F on O's site next to N on O's site in monoclinic ZrO2 (space group P21/c) (charge -1, spin 1/2, on the O site with 4 Zr at a mean 2.21 Å and the O site with 3 Zr at a mean 2.09 Å, about C1 symmetry, nucleus: Zr with 7 O at 2.08 to 2.26 Å, 3.24 Å from the atom with the most spin) was studied in DD-PBE0 on HSE06 geometries (remark: not checked against measurements), where its quadrupole coupling eQVzz/h of ⁹¹Zr equals -15.1 MHz.